Computed values

InGaSbBi (R3m, No. 160) / PBEsol / atomic volume 33.3 Å³ per atom
TiHf2NbC4 (C2/m), (010) surface, 7.9 Å film / PBEsol / surface energy σ 3.71 J m-2